Simulation summary

Within r2SCAN+rVV10, Cr2Sn2S5 (Pbcm, no. 57) is found to have a net magnetization of 0.00 μ_B/atom.
Within DFT (r2SCAN), the (22-43) face of NbGe2 (P6222, no. 180) is found to have a surface energy per unit area of 1.59 J m⁻².
Co2TiIn (Fm-3m, no. 225) (double counting: fixed, bands: r2scan, kelvin: 600) was studied in r2SCAN+DMFT at 600 K with a fixed double counting, paramagnetic, where its paramagnetic DMFT band gap equals 0.0 eV and its largest screened local moment along one axis from paramagnetic DMFT equals 0.50 Bohr magnetons.
Within DFT (r2SCAN), Fe3H (P-4m2, no. 115) is found to have a ΔEf of 0.03 eV per atom.
Nb2Fe (Cmmm, no. 65) was studied in DFT (r2SCAN), where its net magnetization equals 0.00 μ_B/atom.
Within hybrid DFT (HSE06), Lu6CdSnO12 (R3, no. 146) is found to have a theoretical Eg^SOC of 4.78 eV, a ρ of 9.10 g cm⁻³ and a signed distance to the hull of all other phases (positive above) of 50 meV/atom.
Ba2FeCrO5 (Imma, no. 74) was studied in r2SCAN+U, where its largest atomic magnetic moment equals 3.59 Bohr magnetons, its saturation magnetization equals 0.00 T and its energy change from FM to the most stable non-FM ordering equals -177 meV per magnetic atom.
Within DFT (r2SCAN), the (11-20) surface of ScBe4C2N (R3m) is found to have a valence band maximum below the vacuum level of 3.95 eV.
TaW2Mn4B4 (I4/mmm, no. 139) was studied in DFT-PBEsol (remark: the magnetic order is undecided), where its net magnetization equals 0.00 μ_B/atom.
ordered MgTe0.5Se0.5 (Pna21, no. 33) was studied in hybrid DFT (HSE06), where its theoretical band gap Eg equals 3.36 eV.
PtSc2S4 (R-3m, no. 166) was studied in r2SCAN+rVV10, where its ΔEf equals -1.43 eV per atom.
Tl4SnS4 (C2/m, no. 12) was studied in r2SCAN+rVV10, where its K0 equals 29 GPa.
V2ZnSi3 (P-1, no. 2) was studied in DFT (r2SCAN), where its net magnetization equals 0.00 μ_B/atom.
BaAg2MnO6 (P-1) was studied in DFT (r2SCAN), where its ΔEf equals -1.21 eV per atom.
The (110) face of Ti4MnIn3 (P4/mmm, no. 123) was studied in DFT (r2SCAN), where its surface energy per unit area equals 1.40 J m⁻².
TaMoN (P4/nmm, no. 129) was studied in r2SCAN+DMFT at 600 K, where its smaller of the magnetic-ion shares of the valence and conduction band edge states in DMFT, taken as 0 when no gap exists or a wide band sets it equals 0.00 %.
Within r2SCAN+rVV10, MgAu2S2 (P3121) is found to have a volume per atom of 21.9 Å³/atom.
Within DFT (r2SCAN), SrMg2Ge (P63/mmc, no. 194) is found to have a net magnetization of 0.00 μ_B/atom.
Within r2SCAN+rVV10, BaTa2Se2S2 (Pmm2) is found to have a ρ of 7.44 g cm⁻³, a signed distance to the hull of all other phases (positive above) of 31 meV/atom and a cohesion energy of 5.83 eV per atom.
Within DFT (r2SCAN), NbVN2 (P63/mmc, no. 194) is found to have a ρ of 7.19 g cm⁻³, a signed distance to the hull of all other phases (positive above) of 69 meV/atom, a cohesion energy of 6.45 eV per atom and a DOS(EF) of 0.32 per eV per atom.
Ni8Pt (P-3m1, no. 164) (double counting: fixed, bands: pbesol, kelvin: 600) was studied in PBEsol+DMFT at 600 K with a fixed double counting, paramagnetic, where its paramagnetic DMFT band gap equals 0.0 eV, its DMFT mass enhancement equals 2.12, its DMFT Sommerfeld coefficient per mole of formula units equals 170.7 mJ/(mol K²), its largest screened local moment along one axis from paramagnetic DMFT equals 0.36 Bohr magnetons and its maximum DMFT instantaneous local moment √⟨m_z²⟩ equals 1.05 Bohr magnetons.
Within DFT (r2SCAN), MgNpTiO6 (P-1, no. 2) is found to have a largest atomic magnetic moment of 0.94 Bohr magnetons, a saturation magnetization of 0.00 T and an energy change from FM to the most stable non-FM ordering of -5.8 meV per magnetic atom.
Within DFT (r2SCAN), LaMgCu4 (F-43m) is found to have a shear elastic modulus of 34 GPa and a modulus of elasticity of 91 GPa.
Within DFT (r2SCAN), TaMoCo4Zn2 (P4/mmm) is found to have a shear elastic modulus of 101 GPa and a modulus of elasticity of 259 GPa.
The (10-12) face of AgSbTe (P3m1, no. 156) was studied in r2SCAN+rVV10, where its surface energy per unit area equals 0.38 J m⁻².
CrCoAl2 (P4/mmm) (double counting: fixed, bands: r2scan, kelvin: 600) was studied in r2SCAN+DMFT at 600 K with a fixed double counting, where its smaller of the magnetic-ion shares of the valence and conduction band edge states in DMFT, taken as 0 when no gap exists or a wide band sets it equals 0.00 %.
Within r2SCAN+rVV10, TaO2(CO2)2 (C2/m, no. 12) is found to have a theoretical band gap Eg of 0.00 eV.
Y2UFe6Ru3B6 (R-3m) was studied in DFT (r2SCAN), where its largest atomic magnetic moment equals 2.15 Bohr magnetons, its saturation magnetization equals 0.49 T and its Fermi-level spin polarization magnitude equals 54 %.
Within r2SCAN+rVV10, CuPt3CrS5 (P3m1, no. 156) is found to have a theoretical band gap Eg of 0.00 eV.
Within DFT (r2SCAN), Sc7Si3 (I4/mcm, no. 140) is found to have a net magnetization of 0.00 μ_B/atom.
Within DFT (r2SCAN), V5Mn2Zn3 (Pmmm, no. 47) is found to have a ΔEf of -0.11 eV per atom.
Within DFT (r2SCAN), Mo2CoNiPt3 (I4mm) is found to have a ρ of 15.17 g cm⁻³, a signed distance to the hull of all other phases (positive above) of 79 meV/atom, a cohesion energy of 5.58 eV per atom and a DOS(EF) of 0.82 per eV per atom.